Within r2SCAN+rVV10, Sr2BiAlSe5 [Cmc21] is found to have a VB1–VB2 splitting of 0.13 eV.
Within r²SCAN, CaRh3ZnGa [P-6m2] is found to have a V$_{zz}$ at the Ca nucleus of 0.28 ×10²¹ V/m², an EFG asymmetry (Ca) of 0.00, a Ca quadrupolar coupling constant C$_Q$ (absolute value) of 0.276 MHz, a highest NQR transition frequency for Ca of 0.059 MHz, a V$_{zz}$ at the Rh nucleus of -5.96 ×10²¹ V/m² and an EFG asymmetry (Rh) of 0.44.